Formula, Case, Method, Closest Nb···Nb contact within the cluster [Å], Shortest distance to a surface S atom [Å], Cluster net charge from Bader analysis [e], Hirshfeld net spin population N↑ − N↓ of the cluster [μ_B], Adhesion energy from a single-point free-cluster reference at the supported geometry (positive if bound) [eV]
Nb5 cluster adsorbed on monolayer MoS2, lowest-energy structure lying parallel to the surface, r2SCAN+rVV10, 2.61, 2.32, 3.76, 1.0, 9.68